First-principles data

- LiCdWF$_{8}$ [I$\bar{4}$, #82]: r2SCAN+U E$_{f}$ -2.79 eV per atom